First-principles data

Crystal; Symmetry; Case; Theory; Remark; Result
CaZrO3; R3c; -; DFT (LDA); -; lowest zone-center optical phonon frequency (negative if imaginary) 183.2 1/cm
P2S3 (diphosphorus trisulfide); Pnma, #62; -; r²SCAN+D3(BJ); -; lowest zone-center optical phonon frequency (negative if imaginary) -107.5 1/cm
CaMgLaAg; F-43m, #216; -; DFT-PBEsol; -; "lowest zone-center optical phonon frequency (negative if imaginary) 70.34 1/cm; electron-phonon mass enhancement parameter λ 0.256; electron mean free path (EMFP) at 300 K 7.189 nm"
BaSrNiGa; R3m, #160; under an applied pressure of 2 GPa; DFT-r2SCAN; -; lowest zone-center optical phonon frequency (negative if imaginary) 47.47 1/cm
Al6As5Sb; P3m1, #156; (0001)-plane biaxial strain: -3%; DFT-r2SCAN; -; "lowest zone-center optical phonon frequency (negative if imaginary) 41.26 1/cm; mean κ_lat (T = 300 K) 44.57 W/m·K; lattice thermal conductivity κ_⊥ (normal to c) at 300 K 51.80 W/m·K; directionally averaged lattice thermal conductivity at 300 K without isotope scattering 44.88 W/m·K"
MgZrIrIn; F-43m, #216; (001)-plane biaxial strain: +1.5%; DFT-PBEsol; -; lowest zone-center optical phonon frequency (negative if imaginary) 126.3 1/cm
RaMgPH; P3m1; -; DFT-PBEsol; -; "lowest zone-center optical phonon frequency (negative if imaginary) 124.6 1/cm; average high-frequency dielectric constant 7.962; zero-frequency electronic refractive index (directional average) 2.822; birefringence Δn (n_e − n_o) -0.081"
MgAg2SnSe4; I-42m, #121; -; SevenNet-l3i5+D3(BJ) (machine-learned potential); -; lowest zone-center optical phonon frequency (negative if imaginary) 25.92 1/cm
Mg2LaHgP3; P63/mmc, #194; -; DFT-PBEsol; doubtful: differences from other cells or methods may come from unequal k-meshes, smearings or other settings; lowest zone-center optical phonon frequency (negative if imaginary) 11.77 1/cm
SrNi2As2; I4/mmm, #139; (100)-plane biaxial strain: +1.5%; DFT-PBEsol; -; lowest zone-center optical phonon frequency (negative if imaginary) -47.53 1/cm
TiRhAu; C2/c, #15; lattice parameters set to TiRhCu values; DFT-HSE06; -; lowest zone-center optical phonon frequency (negative if imaginary) 79.33 1/cm
HgInPTe; R3m, #160; +3% biaxial strain parallel to (10-10), zero out-of-plane strain; DFT-r2SCAN; -; lowest zone-center optical phonon frequency (negative if imaginary) 32.80 1/cm